transition-state theory on HSE06-D3(BJ)//r2SCAN+rVV10 run on amorphous Si₃N₄ functionalized with fluorine at 4.3 atoms/nm² and NH at 4.3 groups/nm², reaction F* + BuSH → SBu* + HF (BuSH = butanethiol), 1.16 nm² supercell, gas pressure 10 Pa (remark: r2SCAN+rVV10 missed its lab check on sticking probabilities; its edge-sharing tetrahedra may be unusually reactive; one patch of a glass that a learned potential made; the slab has a lower form) finished: log10 of the net rate per site in s⁻¹ at 150 °C, ignoring competing reactions = -15.1, log10 of the net rate per site in s⁻¹ at 250 °C, ignoring competing reactions = -12.5, log10 of the net rate per site in s⁻¹ at 350 °C, ignoring competing reactions = -10.7, log10 of the net rate per site in s⁻¹ at 450 °C, ignoring competing reactions = -9.3
PBEsol on HSE06 geometries run on Si, zinc substitutional paired with a boron substitutional (Zn_Si–B_Si), charge 0, spin 1/2, about Cs symmetry, nucleus: Si with 4 Si at 2.35 to 2.37 Å, 2.35 Å from the atom with the most spin, mean of 2 alike (remark: the ground state is unsure; probably depends on the cell's size) finished: Voronoi spin population of the atom = 0.029 electrons
r2SCAN+rVV10 run on clean (110) facet of Mo, inhibitor layer of aniline (bound by aniline → C6H6N* + ½ H2), A = 1.54 nm² per cell (remark: this method missed its lab check on layers' densities and losses) finished: reaction energy per additional molecule on increasing the coverage from 0 to 0.7 nm⁻² = -3.31 eV, reaction energy per additional molecule on increasing the coverage from 0.7 to 1.3 nm⁻² = -2.92 eV, reaction energy per additional molecule on increasing the coverage from 1.3 to 2 nm⁻² = -3.00 eV, reaction energy per additional molecule on increasing the coverage from 2 to 2.6 nm⁻² = -2.82 eV, reaction energy per additional molecule on increasing the coverage from 2.6 to 3.3 nm⁻² = 0.28 eV
r2SCAN-D4//ωB97X-D3(BJ) run on Cl⁻ formation from gaseous MoClBr₄ by electron-induced ion-pair dissociation, leaving MoBr₄⁺ (remark: not checked against measurements) finished: 0 K thermochemical limit for the reaction = 6.66 eV